Computed values

BaZn3Al in I4mm, no. 107 | PET-OMat-S (machine-learned potential) (remark: without LO-TO splitting) | highest zone-center phonon frequency: 227 cm⁻¹
L12 VRh3, -1.5% [111] uniaxial strain | MACE-MPA-0 (machine-learned potential) | energy relative to the unstrained cell: 4.332 meV/atom | uniaxial stress, positive in tension: -6.668 GPa
cubic Na3Sb, -0.5% [001] uniaxial strain | HSE06 | calculated smallest direct gap: 1.089 eV | energy relative to the unstrained cell: -0.213 meV/atom | uniaxial stress, positive in tension: -0.052 GPa [experiment: Na3Sb (hexagonal, P63/mmc): band gap 1.1 eV (n-type photocathode)]
C2H6Zn in P2_1/c, no. 14, pressurized to 0.5 GPa | PET-OMat-S+D3(BJ) (machine-learned potential) | lowest optical phonon at the zone centre (negative if imaginary): 66.89 cm⁻¹